When the band of the O-H stretch of weakly hydrogen-bonded OH bonded to Si (one mode per cell) at the reacting site after the step Si-O-H* + HfCl4 → Si-O-HfCl3* + HCl (earlier: SiCl4 binds at O-H and loses Cl as HCl, then H2O replaces the grafted group's Cl with OH, releasing HCl (three times)) on alpha-cristobalite SiO$_{2}$ (101) surface carrying 4.9 × 10¹⁴ single silanols/cm² (cell area 1.6 nm²) is calculated with r2SCAN+rVV10 (remark: such values missed their lab check in r2SCAN+rVV10; the product may have lower forms), the band position (harmonic approximation) is 3603 cm⁻¹ and the harmonic frequency of the deuterated isotopologue (D replacing H) is 2624 cm⁻¹.